Simulation summary

Calculations on GaCl3 adsorbed on a full inhibitor layer of (dimethylamino)trimethylsilane (bound by SiMe3(NMe2) + H* → SiC3H9* + C2H7N; 2.5 per nm²), less one molecule per cell, on amorphous HfO2 with 6.7 OH per nm² (1.19 nm² cell) with rev-vdW-DF2//r2SCAN+rVV10 (remark: not checked against measurements; one patch of a glass that a learned potential made) yield a molecular adsorption energy (negative if bound) of -1.68 eV. With optB88-vdW//r2SCAN+rVV10, we obtain for the reaction Ru(CO)3(dmbd·H)* + H2 → RuH(CO)3* + dmbd·H2 on TiN(111), with a full layer of O in the places of the next N, and H on one O in three, carrying the product of O-H* + Ru(dmbd)(CO)3 → O-Ru(CO)3(dmbd·H)* (0.93 nm² supercell) (remark: not checked against measurements; a higher saddle may lie on the way; the reference surface relaxed to a lower form) a transition-state energy (relative to the separated reactants) of 0.76 eV. Calculations on bis(ethylcyclopentadienyl)ruthenium adsorbed on a full inhibitor layer of (dimethylamino)dimethyl(octyl)silane (bound by SiMe2(nOct)(NMe2) + H* → SiC10H23* + C2H7N; 2.8 per nm²) on non-crystalline SiO₂ with 4.1 surface OH groups per square nanometer (1.45 nm² supercell) with transition-state theory on rev-vdW-DF2//r2SCAN+rVV10 (remark: not checked against measurements; one patch of a glass that a learned potential made; the slab has a lower form; with estimated vibrations) yield a Arrhenius activation energy of molecular desorption (250 °C) of 0.93 eV, a log10 of the rate constant of molecular desorption in s⁻¹ (150 °C) of 7.1, a log10 of the rate constant of molecular desorption in s⁻¹ (250 °C) of 9.3 and a log10 of the rate constant of molecular desorption in s⁻¹ (350 °C) of 10.7. With optB88-vdW//r2SCAN+rVV10, we obtain for the reaction C2H5S2* → C2H4S + SH* at a full inhibitor layer of 1,2-ethanedithiol (bound by ethanedithiol → C2H5S2* + ½ H2; 6.1 per nm²) on bare Cu(111) (1.48 nm² cell) (remark: r2SCAN+rVV10 missed its lab check on layers' densities and losses; its electronic state is in doubt) an activation barrier of 1.85 eV. Calculations on (cyclopentadienyl)tris(dimethylamido)hafnium adsorbed on a full inhibitor layer of (dimethylamino)dimethyl(octyl)silane (bound by SiMe2(nOct)(NMe2) → SiC12H28N* + ½ H2; 1.9 per nm²), less one molecule per cell, on clean ruthenium (0001) surface (1.57 nm² supercell, gas pressure 10 Pa) with transition-state theory on rev-vdW-DF2//r2SCAN+rVV10 (remark: not checked against measurements; a better pose may have been missed; the inhibitors move aside, over an unknown barrier; the reference layer relaxed to a lower form; with estimated vibrations) yield a log10 of the equilibrium fractional coverage by the intact molecule, ignoring reactions (250 °C) of -4.3. With optB88-vdW//r2SCAN+rVV10, we obtain for the reaction Ru(tmm)(CO)3 → C7H5O3Ru* + H* (by C-H scission, on the surface's metal atoms; Ru(tmm)(CO)3 = tricarbonyl(trimethylenemethane)ruthenium) on tungsten (110) surface with an ordered (2×1) oxygen adlayer in three-fold hollows at half-monolayer coverage (1.13 nm² supercell) (remark: r2SCAN+rVV10 missed its lab check on barriers; a bond of the adsorbed molecule is much longer than in the gas; a lower, reacted state exists; a structure isn't fully relaxed; the saddle may be that of another motion) an activation barrier (from the adsorbed state) of 0.84 eV.